Crystal, Space group, Case, Theory, Substitution energy [eV]
α-PbO2-type SnO2, Pbcn, "point defect Y_Sn, 1 in 8", r2SCAN meta-GGA, -2.51